Simulation summary

compound	space group	system	functional	remark	result
Hg2Zn3Se5	Cm	As substituting for Se (site 2 of 5), 1 in 15	r2SCAN meta-GGA	-	computed widest gap in the density of states around EF 0.620 eV; computed energy gap between occupied and unoccupied states 0.000 eV
Li5CuO4	C2/m	(100) surface, 4.5 Å film	TM	-	electron affinity 4.41 eV
B2Al3N5	Imm2	-	r2SCAN meta-GGA	-	elastic Debye temperature θD 1153 K
orthorhombic KH2N	P2_12_12, #18	neutral nitrogen-site vacancy (V_N), 32-site supercell	ωB97X	doubtful: the moment doesn't fit the electron count, so bands are partly filled on this k-mesh	computed widest gap in the density of states around EF 3.756 eV; computed energy gap between occupied and unoccupied states 0.000 eV; net μ_spin per cell 0.750 Bohr magnetons; highest spin moment of any atom 0.028 Bohr magnetons
orthorhombic FeCo3Pd3(010) surface	Imm2, #44	d_slab = 8.9 Å	GGA-PBEsol	-	WF 4.79 eV
Gd2ZnO4	C2/m	neutral Zn vacancy, 28-atom cell	r2SCAN meta-GGA	doubtful	net μ_spin per cell 54 Bohr magnetons; highest spin moment of any atom 6.912 Bohr magnetons
Mn2FeCo	I-4m2	-	SevenNet-0 (machine-learned potential)	without LO-TO splitting	maximum zone-center phonon frequency (no LO-TO splitting) 251 cm^-1
trigonal TiMoAlN	P-3m1, #164	-	HSE06 hybrid DFT	-	electronic density of states near the Fermi level (within about 0.4 eV) 0.444 states/eV per atom